r2SCAN meta-GGA gives Sc6RhIr5 (Cmmm) a reflectance at 450 nm of 31 %, a reflectance at 550 nm of 53 %, a reflectance at 633 nm of 65 % and a reflectance at 650 nm of 66 %.